Calculated properties

* PaFeBa2O6 (space group Fm-3m, #225): r2SCAN+U volume 15.0 Å³ per atom
* Ca2BaF6 (space group C2/c, #15): r2SCAN volume 15.4 Å³ per atom
* Co6Mn3Ge2As (space group Immm, #71): r2SCAN formation energy -0.26 eV per atom
* W15V2P3 (space group Amm2, #38), nonmagnetic calculation: r2SCAN density 16.08 g/cm³, cohesive energy 7.15 eV/atom, states at Fermi level 0.45 per eV per atom
* Co2YKO5 (space group P4/mmm, #123): r2SCAN+U+rVV10 fit to orders Curie-Weiss temperature by the fit to orders -1555 K
* NbPO4 (space group Cmcm): r2SCAN formation energy -2.41 eV per atom
* CoScGe (space group Pnma, #62): r2SCAN density 6.34 g/cm³, energy above competing phases -54 meV/atom, cohesive energy 4.90 eV/atom, states at Fermi level 0.29 per eV per atom
* MnCuAs (copper manganese arsenide) (space group Amm2, #38): r2SCAN density 6.44 g/cm³, energy above competing phases 201 meV/atom, cohesive energy 3.43 eV/atom, states at Fermi level 0.14 per eV per atom